LDA on r²SCAN+rVV10 geometries gives a wurtzite-type Al0.67Sc0.33N(0001) capacitor with Ti-terminated TiN(111) electrodes at zero bias (8 cation planes thick, ordered alloy with zigzag chains of the rarer cation, rock-salt TiN strained to fit the film, abrupt single-domain model, with Ta in place of the metal of the electrode's first plane at its top interface) (remark: not checked against measurements; the electrode is strained by up to 5.6%; an electrode reconstructed) a difference between the polarities in the two interfaces' mean electron barrier (polarized up minus down) of -0.06 eV and an energy difference between the polarities (polarized up minus down) of -0.82 J/m².